1. rearranged bare monoclinic HfO2(001) after adsorption of 11.4 HBr/nm², 1.05 nm² supercell: r2SCAN+rVV10 (remark: a rebuilt layer, which a real surface needn't reach; from a provisional projection) mean H-O ICOHP (added H bonded to 1 O) -8.95 eV, mean H-O bond order ICOBI (added H bonded to 1 O) 0.73
2. chlorine substituting for oxygen in amorphous gallium zinc oxide with Ga:Zn = 1:1, at an O position whose bonds measured 1.84 and 1.89 Å to Ga and 1.91 Å to Zn before the defect was introduced: DD-PBE0 (remark: a learned potential made the glass; not checked against measurements; one site in one model; includes a lasting rearrangement of the glass) Fermi level, counted upwards from the conduction band minimum, at which the ion takes two electrons and parts into a neutral O vacancy and a distant ion (charge +1) -0.44 eV